γ-GeSe in P63mc was studied in r2SCAN+SOC (remark: The undoped crystal's own electrons and holes change the coefficient by 10 μV/K or more up to 10¹⁹ per cm³ at 300 K, up to 10²⁰ at 600 K and up to 10²⁰ at 900 K, and the second set's often at heavier doping and lower temperature too. Those values, of which some even have their sign reversed, hang on the gap, and on giving electrons and holes the same relaxation time. r2SCAN usually makes a gap too narrow. HSE06 gives these bands a gap of 0.21 eV), where its intrinsic carrier concentration at room temperature equals 4e+18 cm^-3, its intrinsic carrier concentration at 600 K equals 2.4e+19 cm^-3 and its intrinsic carrier concentration at 900 K equals 5.5e+19 cm^-3.
beta-RuP4 in P-1 was studied in HSE06+SOC, where its intrinsic carrier concentration at 900 K equals 1.6e+15 cm^-3.
Within HSE06+SOC, AgMnO4 in P21/c is found to have an intrinsic carrier concentration at 900 K of 1.3e+17 cm^-3.
Au2BaSSe3Sn in P1 was studied in HSE06+SOC, where its intrinsic carrier concentration at 600 K equals 1.1e+14 cm^-3 and its intrinsic carrier concentration at 900 K equals 1.7e+16 cm^-3.
Ba2PtZrO6 in Fm-3m was studied in r2SCAN+SOC, where its intrinsic carrier concentration at 900 K equals 5.2e+15 cm^-3.
orthorhombic silicon diphosphide in Pbam was studied in HSE06+SOC, where its intrinsic carrier concentration at 900 K equals 1.7e+15 cm^-3.
GeNiZr in Pnma was studied in r2SCAN+SOC (remark: The undoped crystal's own electrons and holes change the coefficient by 10 μV/K or more up to 10²¹ per cm³ at 300 K, up to 10²¹ at 600 K and up to 10²¹ at 900 K, and the second set's often at heavier doping and lower temperature too. Those values, of which some even have their sign reversed, hang on the overlap, and on giving electrons and holes the same relaxation time. HSE06 gives these bands no gap), where its intrinsic carrier concentration at room temperature equals 2.7e+20 cm^-3, its intrinsic carrier concentration at 600 K equals 4.9e+20 cm^-3 and its intrinsic carrier concentration at 900 K equals 8.6e+20 cm^-3.
Within HSE06+SOC, SrSnS3 in Pnma is found to have an intrinsic carrier concentration at 900 K of 1e+16 cm^-3.
Ag2Se3Si in P21/c was studied in r2SCAN+SOC (remark: The undoped crystal's own electrons and holes change the coefficient by 10 μV/K or more up to 10¹⁸ per cm³ at 900 K, and the second set's often at heavier doping and lower temperature too. Those values hang on the gap, and on giving electrons and holes the same relaxation time. r2SCAN usually makes a gap too narrow. HSE06 gives these bands a gap of 1.68 eV), where its intrinsic carrier concentration at 900 K equals 6.1e+16 cm^-3.
MgSiAsP in Cc was studied in HSE06+SOC, where its intrinsic carrier concentration at 900 K equals 4.2e+14 cm^-3.
AsBi3S3 in P21/m was studied in HSE06+SOC, where its intrinsic carrier concentration at room temperature equals 1.2e+18 cm^-3, its intrinsic carrier concentration at 600 K equals 7.9e+18 cm^-3 and its intrinsic carrier concentration at 900 K equals 2.4e+19 cm^-3.
Within HSE06+SOC, GaNb2Rh2Sb in I-42d is found to have an intrinsic carrier concentration at 600 K of 7.8e+15 cm^-3 and an intrinsic carrier concentration at 900 K of 3.6e+17 cm^-3.
PbTe2 in Pa-3 was studied in HSE06+SOC, where its intrinsic carrier concentration at room temperature equals 5e+17 cm^-3, its intrinsic carrier concentration at 600 K equals 4.8e+18 cm^-3 and its intrinsic carrier concentration at 900 K equals 1.9e+19 cm^-3.
Ag3Se3Y in R-3 was studied in r2SCAN+SOC (remark: The undoped crystal's own electrons and holes change the coefficient by 10 μV/K or more up to 10¹⁸ per cm³ at 900 K, and the second set's often at heavier doping and lower temperature too. Those values hang on the gap, and on giving electrons and holes the same relaxation time. r2SCAN usually makes a gap too narrow. HSE06 gives these bands a gap of 1.49 eV), where its intrinsic carrier concentration at 600 K equals 1e+15 cm^-3 and its intrinsic carrier concentration at 900 K equals 6.5e+16 cm^-3.
Within r2SCAN+SOC, HfS5SeZr in Pm (remark: The undoped crystal's own electrons and holes change the coefficient by 10 μV/K or more up to 10¹⁸ per cm³ at 900 K, and the second set's often at heavier doping and lower temperature too. Those values hang on the gap, and on giving electrons and holes the same relaxation time. r2SCAN usually makes a gap too narrow. HSE06 gives these bands a gap of 1.76 eV) is found to have an intrinsic carrier concentration at 600 K of 9.1e+14 cm^-3 and an intrinsic carrier concentration at 900 K of 1.1e+17 cm^-3.
Within r2SCAN+SOC, CuMgSe3Y in P21/m (remark: The undoped crystal's own electrons and holes change the coefficient by 10 μV/K or more up to 10¹⁸ per cm³ at 900 K, and the second set's often at heavier doping and lower temperature too. Those values hang on the gap, and on giving electrons and holes the same relaxation time. r2SCAN usually makes a gap too narrow. HSE06 gives these bands a gap of 1.54 eV) is found to have an intrinsic carrier concentration at 600 K of 6.6e+15 cm^-3 and an intrinsic carrier concentration at 900 K of 2.8e+17 cm^-3.